Relaxed structures from a DFT study of the reaction Ga-O-H* + GaMe3 → Ga-O-GaMe2* + CH4 (next cycle's ligand exchange; following O-H* + GaMe3 → O-GaMe2* + CH4 and then O-GaMe2* + H2O → O-GaMe(OH)* + CH4 and then O-GaMe(OH)* + H2O → O-Ga(OH)2* + CH4; the grafted Ga is bonded to one O and one OH of the surface) on α-cristobalite SiO2(101) with 4.9 single silanols per nm²

They can include metastable forms, forms that only their symmetry keeps from distorting, and reference structures, such as a clean host or a free molecule. Many lattices were held, and may come from another functional. Learned potentials proposed many of the starting structures, and made any amorphous part.

A slab (3 C, 2 Ga, 26 H, 66 O and 32 Si atoms), relaxed in r2SCAN+rVV10 with the first 40 atoms held:
129
Lattice="12.8567 0 0 -2.0524 12.6918 0 0 0 27.5" pbc="T T F"
H 7.08 2.814 6
H 3.353 5.987 6
H -0.375 9.16 6
H 8.755 12.333 6
H 1.73 0.184 6.474
H 10.859 3.357 6.474
H 7.132 6.53 6.474
H 3.405 9.703 6.474
O 5.86 1.102 7.332
O 2.133 4.275 7.332
O 11.262 7.448 7.332
O 7.535 10.621 7.332
Si 6.589 2.542 7.355
Si 2.862 5.715 7.355
Si -0.866 8.888 7.355
Si 8.264 12.061 7.355
Si 2.254 0.294 7.843
O 9.266 0.518 7.774
Si 11.383 3.467 7.843
O 5.539 3.691 7.774
Si 7.656 6.64 7.843
O 1.812 6.864 7.774
Si 3.929 9.813 7.843
O 10.942 10.037 7.774
O 0 2.816 7.898
O 9.129 5.989 7.898
O 5.402 9.162 7.898
O 1.675 12.335 7.898
Si 5.232 0.017 8.345
O 2.383 1.84 8.29
Si 1.505 3.19 8.345
O 11.512 5.013 8.29
Si 10.634 6.363 8.345
O 7.785 8.186 8.29
Si 6.907 9.536 8.345
O 4.058 11.358 8.29
O 7.806 2.577 8.414
O 4.078 5.75 8.414
O 0.351 8.923 8.414
O 9.48 12.096 8.414
Si 1.644 8.063 8.849
Si 9.109 1.721 8.855
O 10.41 2.675 8.869
Si 5.377 4.896 8.864
O 6.684 5.846 8.867
O 2.955 9.014 8.87
Si 10.781 11.238 8.853
O -0.773 12.195 8.866
O 5.235 0.648 9.837
O 1.529 3.844 9.815
O 10.646 7.001 9.826
O 6.981 10.141 9.836
O 1.393 7.467 10.327
O 10.585 10.664 10.347
O 8.927 1.159 10.365
O 5.179 4.382 10.388
O 0.098 2.147 11.217
O 9.214 5.314 11.239
O 5.508 8.454 11.238
Si 4.563 0.386 11.281
Si 0.856 3.578 11.252
Si 9.984 6.743 11.271
Si 6.318 9.856 11.268
O 1.756 11.653 11.256
O 5.273 11.071 11.538
O -0.185 4.763 11.592
O 8.959 7.941 11.62
O 3.578 1.593 11.681
Si 9.416 1.357 11.901
Si 5.638 4.555 11.938
Si 1.891 7.656 11.852
Si 11.077 10.862 11.88
O 3.365 7.011 12.012
O -0.317 10.223 12.101
O 10.891 0.77 12.153
O 7.118 3.959 12.152
O 2.049 9.212 12.239
O 9.465 2.909 12.328
O -1.647 12.428 12.257
O 5.776 0.379 12.386
Si 12.45 1.123 12.378
O 2.021 3.616 12.368
Si 8.668 4.314 12.402
O 5.715 6.103 12.421
O 11.15 6.762 12.391
Si 4.867 7.477 12.362
O 7.426 9.887 12.439
Si 1.226 10.602 12.397
Si 5.064 12.215 12.637
O 8.377 0.494 12.817
Si 3.315 2.75 12.799
Si -0.404 5.879 12.75
O 0.877 6.867 12.835
Si 8.786 9.054 12.796
O 10.011 10.106 12.825
O 4.615 3.714 12.868
O 4.952 8.376 13.729
O -0.16 1.824 13.827
O 8.879 5.046 13.84
O 1.484 11.241 13.837
H 5.039 10.484 14.137
O 4.696 11.398 14.06
H 0.749 1.783 14.166
O 2.897 2.12 14.227
H 9.773 5.013 14.211
O -0.749 5.15 14.163
O 8.656 8.356 14.243
H -0.402 4.259 14.301
H 8.532 7.4 14.272
H 4.48 8.111 14.526
H 5.521 1.034 14.687
H 3.523 1.556 14.727
H 6.898 2.751 14.864
Ga 2.882 11.481 14.954
O 4.94 0.598 15.329
H 8.042 1.576 15.553
C 7.309 2.351 15.802
O 3.298 10.122 16.033
H 7.856 3.182 16.259
H 4.151 3.559 16.519
H 2.553 9.779 16.535
Ga 5.878 1.702 17.025
C 4.38 2.932 17.386
H 3.471 2.39 17.665
H 4.827 12.125 17.783
C 6.245 0.197 18.24
H 4.627 3.599 18.219
H 3.27 12.406 18.578
H 6.762 0.558 19.136

A slab (3 C, 2 Ga, 26 H, 66 O and 32 Si atoms), relaxed in r2SCAN+rVV10 with the first 40 atoms held:
129
Lattice="12.8567 0 0 -2.0524 12.6918 0 0 0 27.5" pbc="T T F"
H 7.08 2.814 6
H 3.353 5.987 6
H -0.375 9.16 6
H 8.755 12.333 6
H 1.73 0.184 6.474
H 10.859 3.357 6.474
H 7.132 6.53 6.474
H 3.405 9.703 6.474
O 5.86 1.102 7.332
O 2.133 4.275 7.332
O 11.262 7.448 7.332
O 7.535 10.621 7.332
Si 6.589 2.542 7.355
Si 2.862 5.715 7.355
Si -0.866 8.888 7.355
Si 8.264 12.061 7.355
Si 2.254 0.294 7.843
O 9.266 0.518 7.774
Si 11.383 3.467 7.843
O 5.539 3.691 7.774
Si 7.656 6.64 7.843
O 1.812 6.864 7.774
Si 3.929 9.813 7.843
O 10.942 10.037 7.774
O 0 2.816 7.898
O 9.129 5.989 7.898
O 5.402 9.162 7.898
O 1.675 12.335 7.898
Si 5.232 0.017 8.345
O 2.383 1.84 8.29
Si 1.505 3.19 8.345
O 11.512 5.013 8.29
Si 10.634 6.363 8.345
O 7.785 8.186 8.29
Si 6.907 9.536 8.345
O 4.058 11.358 8.29
O 7.806 2.577 8.414
O 4.078 5.75 8.414
O 0.351 8.923 8.414
O 9.48 12.096 8.414
Si 1.645 8.063 8.848
Si 10.78 11.238 8.85
Si 9.109 1.721 8.85
O 10.409 2.677 8.867
Si 5.377 4.895 8.863
O 6.684 5.845 8.864
O 2.954 9.014 8.868
O -0.774 12.193 8.865
O 5.249 0.664 9.825
O 1.549 3.825 9.826
O 10.649 7.003 9.825
O 6.949 10.143 9.84
O 1.397 7.459 10.324
O 10.566 10.655 10.336
O 8.938 1.144 10.354
O 5.185 4.374 10.384
O 0.106 2.139 11.222
O 9.227 5.313 11.239
O 1.778 11.638 11.196
Si 4.572 0.38 11.262
Si 0.892 3.556 11.27
Si 9.999 6.74 11.274
O 5.525 8.438 11.26
Si 6.313 9.85 11.287
O -0.139 4.753 11.606
O 8.976 7.935 11.639
O 5.273 11.056 11.613
O 3.574 1.576 11.659
Si 1.91 7.651 11.844
Si 9.436 1.349 11.882
Si 5.649 4.544 11.932
Si 11.099 10.847 11.855
O 3.378 7 12.008
O -0.296 10.195 12.021
O 10.906 0.751 12.147
O 7.132 3.938 12.138
O 2.08 9.209 12.218
O -1.62 12.411 12.234
O 9.495 2.904 12.298
Si 1.241 10.594 12.337
O 5.772 0.381 12.369
Si 12.468 1.099 12.37
O 2.037 3.561 12.408
Si 8.679 4.299 12.384
O 5.736 6.09 12.414
O 11.168 6.742 12.389
Si 4.876 7.462 12.39
O 7.453 9.889 12.43
Si 5.059 12.246 12.665
O 8.387 0.515 12.811
Si 3.353 2.702 12.817
Si -0.375 5.875 12.751
O 0.892 6.879 12.838
Si 8.811 9.066 12.797
O 10.05 10.098 12.825
O 4.632 3.698 12.86
O -0.142 1.775 13.834
O 8.875 4.991 13.846
O 4.983 8.28 13.792
O 1.455 11.253 13.769
O 4.702 11.529 14.139
H 0.769 1.722 14.168
O 3.01 2.045 14.246
H 9.789 5.095 14.15
O -0.716 5.153 14.172
H -0.376 4.259 14.302
H 8.287 7.545 14.343
O 8.714 8.404 14.267
H 5.129 10.674 14.322
H 4.233 8.48 14.374
H 3.629 1.414 14.71
Ga 2.807 11.457 14.95
H 7.025 1.807 15.17
H 8.79 1.715 15.261
O 4.653 0.41 15.607
H 7.956 3.263 15.577
C 7.907 2.181 15.696
O 3.334 9.872 15.679
H 4.751 3.469 16.22
H 2.633 9.424 16.161
H 7.873 1.932 16.76
Ga 5.361 1.183 17.1
C 4.83 3.047 17.224
H 3.847 3.121 17.697
H 4.64 11.781 17.699
H 5.538 3.635 17.81
C 4.231 12.618 18.27
H 7.09 0.405 18.828
H 3.521 12.212 18.997

A slab (3 C, 2 Ga, 26 H, 66 O and 32 Si atoms), relaxed in r2SCAN+rVV10 with the first 40 atoms held:
129
Lattice="12.8567 0 0 -2.0524 12.6918 0 0 0 27.5" pbc="T T F"
H 7.08 2.814 6
H 3.353 5.987 6
H -0.375 9.16 6
H 8.755 12.333 6
H 1.73 0.184 6.474
H 10.859 3.357 6.474
H 7.132 6.53 6.474
H 3.405 9.703 6.474
O 5.86 1.102 7.332
O 2.133 4.275 7.332
O 11.262 7.448 7.332
O 7.535 10.621 7.332
Si 6.589 2.542 7.355
Si 2.862 5.715 7.355
Si -0.866 8.888 7.355
Si 8.264 12.061 7.355
Si 2.254 0.294 7.843
O 9.266 0.518 7.774
Si 11.383 3.467 7.843
O 5.539 3.691 7.774
Si 7.656 6.64 7.843
O 1.812 6.864 7.774
Si 3.929 9.813 7.843
O 10.942 10.037 7.774
O 0 2.816 7.898
O 9.129 5.989 7.898
O 5.402 9.162 7.898
O 1.675 12.335 7.898
Si 5.232 0.017 8.345
O 2.383 1.84 8.29
Si 1.505 3.19 8.345
O 11.512 5.013 8.29
Si 10.634 6.363 8.345
O 7.785 8.186 8.29
Si 6.907 9.536 8.345
O 4.058 11.358 8.29
O 7.806 2.577 8.414
O 4.078 5.75 8.414
O 0.351 8.923 8.414
O 9.48 12.096 8.414
Si 1.647 8.063 8.849
Si 9.109 1.722 8.851
O 10.409 2.677 8.866
Si 5.378 4.893 8.857
O 6.68 5.85 8.864
O 2.954 9.017 8.868
Si 10.781 11.236 8.855
O -0.774 12.193 8.866
O 5.23 0.682 9.816
O 1.537 3.835 9.822
O 10.674 7.016 9.816
O 6.905 10.152 9.841
O 1.422 7.457 10.327
O 10.581 10.655 10.348
O 8.944 1.152 10.358
O 5.197 4.331 10.362
O 0.121 2.149 11.243
O 9.192 5.36 11.204
Si 9.993 6.768 11.25
O 1.768 11.672 11.213
Si 4.551 0.422 11.254
Si 0.884 3.58 11.271
O 5.472 8.528 11.347
Si 6.285 9.926 11.311
O 3.542 1.611 11.65
O -0.156 4.773 11.601
O 8.981 7.98 11.576
O 5.287 11.158 11.66
Si 9.456 1.398 11.878
Si 5.675 4.524 11.901
Si 1.922 7.661 11.851
Si 11.099 10.844 11.875
O 7.157 3.925 12.131
O 3.388 7.016 12.05
O -0.286 10.216 12.065
O 10.91 0.77 12.151
O 9.557 2.963 12.244
O 2.09 9.225 12.204
O 5.754 0.463 12.349
O 5.783 6.089 12.307
Si 1.258 10.61 12.346
O -1.637 12.409 12.254
Si 12.472 1.11 12.388
O 2.04 3.621 12.398
Si 8.699 4.327 12.358
O 11.144 6.764 12.386
Si 4.899 7.436 12.406
O 7.463 9.956 12.416
Si -0.392 5.899 12.744
Si 5.053 12.368 12.692
O 8.384 0.633 12.835
Si 3.345 2.747 12.807
O 4.644 3.716 12.846
O 0.878 6.9 12.828
Si 8.782 9.074 12.758
O 10.056 10.066 12.841
O -0.139 1.782 13.85
O 8.931 5.027 13.814
O 1.518 11.249 13.782
O 4.935 8.07 13.914
H 0.769 1.737 14.19
O 2.972 2.107 14.236
H 9.835 4.977 14.159
O -0.752 5.189 14.164
H 8.751 7.399 14.245
O 8.468 8.319 14.162
O 4.666 11.758 14.189
H 5.797 8.112 14.348
H -0.331 4.344 14.363
H 3.573 1.54 14.773
H 5.343 11.325 14.766
Ga 2.82 11.507 14.98
H 6.749 10.123 15.059
H 3.551 9.27 15.261
O 4.487 0.395 15.735
O 3.394 10.009 15.87
H 6.813 11.718 15.855
C 6.614 10.649 16.013
H 4.982 0.603 16.534
H 7.46 10.296 16.614
H 5.176 7.622 17.057
Ga 5.027 10.189 17.184
H 6.662 0.001 17.765
C 5.045 8.347 17.867
C 4.325 11.732 18.209
H 3.235 11.688 18.305
H 4.113 8.105 18.383
H 5.867 8.197 18.572
H 4.729 11.731 19.225

A slab (3 C, 2 Ga, 26 H, 66 O and 32 Si atoms), relaxed in r2SCAN+rVV10 with the first 40 atoms held:
129
Lattice="12.8567 0 0 -2.0524 12.6918 0 0 0 27.5" pbc="T T F"
H 7.08 2.814 6
H 3.353 5.987 6
H -0.375 9.16 6
H 8.755 12.333 6
H 1.73 0.184 6.474
H 10.859 3.357 6.474
H 7.132 6.53 6.474
H 3.405 9.703 6.474
O 5.86 1.102 7.332
O 2.133 4.275 7.332
O 11.262 7.448 7.332
O 7.535 10.621 7.332
Si 6.589 2.542 7.355
Si 2.862 5.715 7.355
Si -0.866 8.888 7.355
Si 8.264 12.061 7.355
Si 2.254 0.294 7.843
O 9.266 0.518 7.774
Si 11.383 3.467 7.843
O 5.539 3.691 7.774
Si 7.656 6.64 7.843
O 1.812 6.864 7.774
Si 3.929 9.813 7.843
O 10.942 10.037 7.774
O 0 2.816 7.898
O 9.129 5.989 7.898
O 5.402 9.162 7.898
O 1.675 12.335 7.898
Si 5.232 0.017 8.345
O 2.383 1.84 8.29
Si 1.505 3.19 8.345
O 11.512 5.013 8.29
Si 10.634 6.363 8.345
O 7.785 8.186 8.29
Si 6.907 9.536 8.345
O 4.058 11.358 8.29
O 7.806 2.577 8.414
O 4.078 5.75 8.414
O 0.351 8.923 8.414
O 9.48 12.096 8.414
Si 1.647 8.063 8.849
Si 9.109 1.722 8.853
O 10.409 2.677 8.867
Si 5.377 4.893 8.857
O 6.68 5.849 8.864
O 2.953 9.018 8.867
Si 10.782 11.237 8.855
O -0.774 12.195 8.865
O 5.225 0.666 9.825
O 1.524 3.851 9.811
O 10.677 7.012 9.816
O 6.913 10.16 9.84
O 1.421 7.456 10.327
O 10.593 10.655 10.349
O 8.942 1.153 10.362
O 5.196 4.324 10.359
O 0.108 2.17 11.238
O 9.188 5.366 11.212
Si 9.989 6.775 11.248
Si 4.546 0.435 11.27
Si 0.862 3.605 11.256
O 5.461 8.527 11.306
Si 6.279 9.92 11.301
O 1.743 11.696 11.266
O 3.554 1.644 11.65
O -0.182 4.794 11.585
O 8.979 7.994 11.556
O 5.282 11.151 11.659
Si 9.447 1.398 11.885
Si 5.669 4.536 11.897
Si 1.92 7.666 11.851
Si 11.093 10.859 11.881
O 7.147 3.93 12.136
O 3.385 7.021 12.051
O -0.299 10.229 12.108
O 10.905 0.782 12.164
O 2.078 9.232 12.195
O -1.641 12.428 12.241
O 9.539 2.963 12.253
O 5.787 6.103 12.279
O 5.75 0.457 12.369
Si 12.469 1.129 12.387
O 2.03 3.667 12.366
Si 8.689 4.333 12.363
O 11.134 6.782 12.391
Si 4.9 7.449 12.389
O 7.44 9.937 12.427
Si 1.25 10.612 12.384
Si -0.402 5.913 12.739
Si 5.049 12.353 12.698
O 8.38 0.62 12.841
Si 3.324 2.79 12.792
O 0.873 6.906 12.827
Si 8.78 9.073 12.752
O 10.032 10.093 12.834
O 4.63 3.749 12.851
O -0.127 1.8 13.845
O 8.921 5.033 13.819
O 1.519 11.203 13.842
O 4.953 8.094 13.882
H 0.793 1.786 14.16
O 2.91 2.162 14.213
H 9.826 4.982 14.164
O -0.758 5.194 14.156
H 8.752 7.37 14.208
O 8.51 8.303 14.152
O 4.657 11.725 14.197
H 5.822 8.247 14.275
H -0.333 4.35 14.352
H 5.298 11.214 14.743
H 3.538 1.613 14.755
Ga 2.801 11.652 14.998
H 6.693 10.386 15.103
O 4.518 0.62 15.588
H 3.225 9.464 15.85
H 6.487 8.95 16.09
C 6.498 10.044 16.131
O 3.289 10.36 16.204
H 5.126 0.928 16.268
H 7.118 0.526 16.679
H 7.423 10.308 16.659
Ga 5.026 10.67 17.347
C 4.884 12.635 17.589
H 5.976 0.234 18.031
H 7.707 0.253 18.303
H 4.477 8.439 18.5
C 4.678 9.457 18.849
H 3.821 9.789 19.438
H 5.543 9.405 19.517

A slab (3 C, 2 Ga, 26 H, 66 O and 32 Si atoms), relaxed in r2SCAN+rVV10 with the first 40 atoms held:
129
Lattice="12.8567 0 0 -2.0524 12.6918 0 0 0 27.5" pbc="T T F"
H 7.08 2.814 6
H 3.353 5.987 6
H -0.375 9.16 6
H 8.755 12.333 6
H 1.73 0.184 6.474
H 10.859 3.357 6.474
H 7.132 6.53 6.474
H 3.405 9.703 6.474
O 5.86 1.102 7.332
O 2.133 4.275 7.332
O 11.262 7.448 7.332
O 7.535 10.621 7.332
Si 6.589 2.542 7.355
Si 2.862 5.715 7.355
Si -0.866 8.888 7.355
Si 8.264 12.061 7.355
Si 2.254 0.294 7.843
O 9.266 0.518 7.774
Si 11.383 3.467 7.843
O 5.539 3.691 7.774
Si 7.656 6.64 7.843
O 1.812 6.864 7.774
Si 3.929 9.813 7.843
O 10.942 10.037 7.774
O 0 2.816 7.898
O 9.129 5.989 7.898
O 5.402 9.162 7.898
O 1.675 12.335 7.898
Si 5.232 0.017 8.345
O 2.383 1.84 8.29
Si 1.505 3.19 8.345
O 11.512 5.013 8.29
Si 10.634 6.363 8.345
O 7.785 8.186 8.29
Si 6.907 9.536 8.345
O 4.058 11.358 8.29
O 7.806 2.577 8.414
O 4.078 5.75 8.414
O 0.351 8.923 8.414
O 9.48 12.096 8.414
Si 1.644 8.064 8.845
Si 9.106 1.719 8.858
O 10.409 2.673 8.868
Si 5.378 4.896 8.861
O 6.683 5.847 8.865
O 2.955 9.013 8.869
Si 10.78 11.237 8.852
O -0.774 12.194 8.865
O 5.241 0.66 9.829
O 1.533 3.825 9.826
O 10.653 7.001 9.825
O 6.977 10.153 9.832
O 1.385 7.467 10.318
O 10.578 10.654 10.342
O 8.92 1.148 10.367
O 5.186 4.379 10.382
O 0.087 2.133 11.223
O 9.245 5.301 11.245
O 5.532 8.459 11.235
O 1.763 11.644 11.21
Si 4.564 0.384 11.268
Si 0.866 3.555 11.266
Si 10.006 6.735 11.275
Si 6.334 9.863 11.273
O -0.17 4.745 11.608
O 8.971 7.922 11.632
O 5.286 11.066 11.574
O 3.575 1.586 11.671
Si 1.912 7.649 11.833
Si 9.409 1.339 11.904
Si 5.648 4.556 11.929
Si 11.088 10.846 11.869
O 3.389 7.006 11.954
O 7.13 3.959 12.142
O -0.3 10.211 12.06
O 10.882 0.743 12.151
O 2.069 9.206 12.225
O -1.644 12.411 12.248
O 9.47 2.892 12.326
Si 4.88 7.475 12.345
O 5.765 0.368 12.375
Si 12.443 1.099 12.375
O 2.02 3.571 12.396
Si 8.681 4.302 12.396
O 5.734 6.105 12.409
O 11.175 6.758 12.39
O 7.454 9.889 12.431
Si 1.241 10.595 12.351
Si 5.044 12.218 12.659
O 8.362 0.498 12.842
Si 3.34 2.73 12.81
Si -0.379 5.875 12.753
O 0.911 6.85 12.818
Si 8.802 9.045 12.799
O 10.038 10.083 12.826
O 4.621 3.721 12.853
O 4.92 8.36 13.725
O -0.174 1.785 13.834
O 1.494 11.26 13.781
O 8.888 5.01 13.85
H 4.949 10.448 14.097
O 4.657 11.386 14.082
H 0.73 1.728 14.181
O 2.987 2.093 14.248
H 9.797 5.033 14.185
O -0.728 5.166 14.176
H -0.353 4.292 14.338
H 8.522 7.403 14.283
O 8.654 8.358 14.25
H 4.444 7.992 14.487
H 0.189 8.788 14.514
H 3.648 1.554 14.739
H 2.853 6.718 14.662
Ga 2.814 11.487 14.954
O 4.771 0.492 15.549
C 0.109 8.768 15.603
C 2.937 6.848 15.746
H -0.642 8.01 15.853
H -0.284 9.734 15.933
H 3.993 6.934 16.039
O 3.077 10.039 16.035
H 5.512 0.823 16.064
H 2.598 5.9 16.18
Ga 1.804 8.305 16.489
H 3.393 10.261 16.919
C 2.001 8.591 18.44
H 3.051 8.597 18.756
H 1.535 9.524 18.771
H 1.516 7.78 18.995

A slab (3 C, 2 Ga, 26 H, 66 O and 32 Si atoms), relaxed in r2SCAN+rVV10 with the first 40 atoms held:
129
Lattice="12.8567 0 0 -2.0524 12.6918 0 0 0 27.5" pbc="T T F"
H 7.08 2.814 6
H 3.353 5.987 6
H -0.375 9.16 6
H 8.755 12.333 6
H 1.73 0.184 6.474
H 10.859 3.357 6.474
H 7.132 6.53 6.474
H 3.405 9.703 6.474
O 5.86 1.102 7.332
O 2.133 4.275 7.332
O 11.262 7.448 7.332
O 7.535 10.621 7.332
Si 6.589 2.542 7.355
Si 2.862 5.715 7.355
Si -0.866 8.888 7.355
Si 8.264 12.061 7.355
Si 2.254 0.294 7.843
O 9.266 0.518 7.774
Si 11.383 3.467 7.843
O 5.539 3.691 7.774
Si 7.656 6.64 7.843
O 1.812 6.864 7.774
Si 3.929 9.813 7.843
O 10.942 10.037 7.774
O 0 2.816 7.898
O 9.129 5.989 7.898
O 5.402 9.162 7.898
O 1.675 12.335 7.898
Si 5.232 0.017 8.345
O 2.383 1.84 8.29
Si 1.505 3.19 8.345
O 11.512 5.013 8.29
Si 10.634 6.363 8.345
O 7.785 8.186 8.29
Si 6.907 9.536 8.345
O 4.058 11.358 8.29
O 7.806 2.577 8.414
O 4.078 5.75 8.414
O 0.351 8.923 8.414
O 9.48 12.096 8.414
Si 1.648 8.063 8.849
Si 9.109 1.722 8.85
O 10.409 2.677 8.866
Si 5.378 4.893 8.856
O 6.679 5.851 8.865
O 2.954 9.018 8.868
Si 10.782 11.236 8.855
O -0.774 12.195 8.866
O 5.227 0.677 9.819
O 1.53 3.84 9.82
O 10.668 7.016 9.817
O 6.906 10.159 9.838
O 1.433 7.455 10.328
O 10.592 10.65 10.347
O 8.944 1.146 10.355
O 5.198 4.323 10.358
O 9.178 5.377 11.22
O 1.746 11.699 11.243
Si 4.545 0.44 11.26
O 0.104 2.174 11.251
Si 0.873 3.6 11.27
Si 9.984 6.783 11.253
O 5.457 8.545 11.336
Si 6.274 9.94 11.303
O 3.547 1.643 11.64
O -0.159 4.803 11.596
O 8.979 8.002 11.577
O 5.278 11.175 11.644
Si 9.453 1.4 11.874
Si 5.674 4.533 11.895
Si 1.927 7.676 11.852
Si 11.099 10.856 11.876
O 7.151 3.926 12.138
O 3.389 7.03 12.074
O -0.291 10.226 12.097
O 10.905 0.772 12.157
O 9.553 2.968 12.226
O 2.091 9.243 12.186
O -1.635 12.425 12.231
O 5.791 6.102 12.275
O 5.747 0.476 12.357
Si 12.467 1.12 12.389
O 2.031 3.645 12.394
Si 8.693 4.329 12.363
O 11.135 6.783 12.39
Si 4.908 7.447 12.404
O 7.447 9.974 12.414
Si 1.256 10.621 12.368
Si -0.395 5.925 12.742
Si 5.048 12.376 12.688
O 8.379 0.641 12.835
Si 3.338 2.773 12.801
O 4.634 3.746 12.848
O 0.873 6.927 12.829
Si 8.77 9.099 12.755
O 10.044 10.092 12.84
O 8.931 5.004 13.828
O 1.532 11.226 13.817
O -0.138 1.77 13.857
O 4.986 8.067 13.913
H 0.776 1.74 14.183
O 2.962 2.127 14.226
H 9.839 4.955 14.164
O -0.754 5.218 14.165
O 8.44 8.353 14.161
O 4.665 11.751 14.182
H 8.801 7.468 14.297
H 5.865 8.106 14.313
H -0.288 4.407 14.398
H 3.577 1.571 14.766
H 5.349 11.339 14.762
Ga 2.828 11.56 15.001
H 6.703 10.098 15.158
H 3.495 9.337 15.499
O 4.511 0.482 15.69
H 6.844 11.755 15.81
O 3.396 10.147 16.021
C 6.624 10.709 16.067
H 5.012 0.716 16.478
H 7.486 10.386 16.664
Ga 5.055 10.404 17.304
H 5.09 7.836 17.413
H 6.741 0.27 17.633
C 5.009 8.636 18.156
C 4.414 12.057 18.188
H 3.33 12.04 18.341
H 4.082 8.485 18.714
H 5.843 8.514 18.854
H 4.867 12.157 19.179

A slab (2 C, 2 Ga, 22 H, 66 O and 32 Si atoms), relaxed in r2SCAN+rVV10 with the first 40 atoms held:
124
Lattice="12.8567 0 0 -2.0524 12.6918 0 0 0 27.5" pbc="T T F"
H 7.08 2.814 6
H 3.353 5.987 6
H -0.375 9.16 6
H 8.755 12.333 6
H 1.73 0.184 6.474
H 10.859 3.357 6.474
H 7.132 6.53 6.474
H 3.405 9.703 6.474
O 5.86 1.102 7.332
O 2.133 4.275 7.332
O 11.262 7.448 7.332
O 7.535 10.621 7.332
Si 6.589 2.542 7.355
Si 2.862 5.715 7.355
Si -0.866 8.888 7.355
Si 8.264 12.061 7.355
Si 2.254 0.294 7.843
O 9.266 0.518 7.774
Si 11.383 3.467 7.843
O 5.539 3.691 7.774
Si 7.656 6.64 7.843
O 1.812 6.864 7.774
Si 3.929 9.813 7.843
O 10.942 10.037 7.774
O 0 2.816 7.898
O 9.129 5.989 7.898
O 5.402 9.162 7.898
O 1.675 12.335 7.898
Si 5.232 0.017 8.345
O 2.383 1.84 8.29
Si 1.505 3.19 8.345
O 11.512 5.013 8.29
Si 10.634 6.363 8.345
O 7.785 8.186 8.29
Si 6.907 9.536 8.345
O 4.058 11.358 8.29
O 7.806 2.577 8.414
O 4.078 5.75 8.414
O 0.351 8.923 8.414
O 9.48 12.096 8.414
Si 1.646 8.064 8.842
Si 10.777 11.238 8.847
Si 9.106 1.719 8.855
O 10.409 2.675 8.867
Si 5.377 4.895 8.862
O 6.685 5.844 8.865
O 2.954 9.014 8.869
O -0.775 12.191 8.866
O 5.27 0.676 9.82
O 1.548 3.812 9.836
O 10.649 6.995 9.832
O 6.973 10.147 9.834
O 1.404 7.453 10.319
O 10.543 10.656 10.33
O 8.927 1.14 10.357
O 5.171 4.379 10.382
O 1.758 11.647 11.111
Si 4.582 0.371 11.247
O 0.077 2.159 11.246
O 5.554 8.425 11.237
Si 0.903 3.553 11.289
O 9.266 5.304 11.282
Si 10.019 6.738 11.293
Si 6.329 9.843 11.274
O -0.086 4.784 11.639
O 5.282 11.045 11.58
O 3.59 1.567 11.658
O 8.991 7.928 11.663
Si 1.938 7.68 11.822
Si 11.088 10.851 11.841
Si 9.416 1.33 11.892
Si 5.654 4.544 11.925
O 3.4 7.032 12.009
O -0.303 10.194 11.975
O 10.889 0.728 12.14
O 7.136 3.932 12.097
O 2.085 9.243 12.18
O -1.625 12.415 12.219
O 9.486 2.883 12.312
Si 1.228 10.624 12.268
O 5.759 0.327 12.374
Si 12.446 1.093 12.374
O 2.047 3.528 12.431
Si 8.676 4.281 12.4
O 5.742 6.086 12.417
O 11.205 6.766 12.395
Si 4.908 7.475 12.394
O 7.461 9.888 12.426
Si 5.053 12.202 12.668
O 8.367 0.494 12.821
Si 3.378 2.685 12.82
Si -0.336 5.912 12.771
Si 8.818 9.071 12.808
O 10.065 10.095 12.832
O 4.641 3.696 12.857
O 0.923 6.941 12.856
O 1.453 11.323 13.679
O -0.174 1.746 13.848
O 5.025 8.294 13.785
O 8.815 4.945 13.876
O 4.723 11.404 14.108
H 0.724 1.661 14.203
H 9.709 5.085 14.216
O -0.637 5.223 14.213
H 5.168 10.539 14.19
O 3.055 2.019 14.256
H -0.315 4.323 14.345
O 8.723 8.438 14.291
H 8.132 7.69 14.422
H 4.255 8.58 14.354
H -0.458 8.943 14.555
H 3.643 1.374 14.693
H 3.078 6.115 14.773
Ga 2.792 11.124 14.884
O 3.115 9.4 15.281
Ga 1.756 8.157 15.488
C -0.037 8.905 15.565
C 2.551 6.395 15.69
O 2.612 12.68 15.775
H 1.788 5.641 15.889
H -0.037 9.923 15.96
H -0.696 8.282 16.175
H 5.357 0.192 16.409
H 3.278 6.399 16.506
